Formula	Space group	Functional	Remark	Result	experiment
AgCu₃O₄	R3̄, rhombohedral	r2SCAN meta-GGA	-	formation enthalpy -0.51 eV/atom	-
Li₂MnSiO₄	I4̄2m, tetragonal	r2SCAN meta-GGA	-	G 50 GPa; tensile modulus 129 GPa	-
Rb₂MnBr₆	Fm3̄m, cubic	r2SCAN with spin-orbit coupling, self-consistent	-	magnetic anisotropy constant K (r²SCAN, self-consistent) -0.16 MJ/m³; self-consistent r2SCAN magnetic anisotropy energy per magnetic atom -0.268 meV	-
EuZnAlO₄	R3m, rhombohedral	r2SCAN meta-GGA	the magnetic order is undecided	magnetization M 0.86 μB per atom	-
Cs3Cd2F7	P4/mmm	r2SCAN+rVV10	-	magnetization M 0.00 μB per atom	-
Fe3TiS4	P-43m	r2SCAN meta-GGA	-	computed direct band gap 0.26 eV	-
NaWSbO6	P1	r2SCAN meta-GGA	-	formation enthalpy -1.98 eV/atom	-
BPO₄	Cc, monoclinic	DD-r2SCANH	-	computed VBM–CBM gap 11.73 eV	-
NdMn₂Si₂	I4/mmm, tetragonal	DFT (PBE)	-	formation enthalpy -0.56 eV/atom	-
NaF	Cmmm, orthorhombic	HSE06 hybrid DFT	-	computed VBM–CBM gap 7.84 eV	NaF (Fm-3m): band gap = 11.5 eV (approximate)
KMnCl₄	R3̄, rhombohedral	r2SCAN+U	-	ρ_calc 2.39 g/cm³; energy relative to the most stable decomposition products 32 meV/atom	-
PtRh₂O₄	Fmmm, orthorhombic	r2SCAN meta-GGA	-	formation enthalpy -0.59 eV/atom	-
Ba3SiO2	P-42m	r2SCAN meta-GGA	-	computed direct band gap 0.75 eV	-
Ba₂Mn₂O₅	Cmcm, orthorhombic	r2SCAN+U	-	magnetization M 0.00 μB per atom	-
Tl₂VOF₅	Imm2, orthorhombic	HSE06 hybrid DFT	-	computed direct band gap 3.04 eV	-
Co₂SiSe₄	I4̄, tetragonal	r2SCAN+rVV10	-	computed VBM–CBM gap 0.53 eV	-